Crystal, Symmetry, Case, Method, Remark, Surface energy [J/m²]
hexagonal BaCuSi, P-6m2, "(11-20) surface plane, d_slab = 6.2 Å", GGA-PBEsol, -, 0.85
tetragonal Mg2CdZn2S5, I-4m2, "(100) surface plane, d_slab = 7.8 Å", PBEsol+U, doubtful: it includes the strain energy of another functional's geometry, 0.53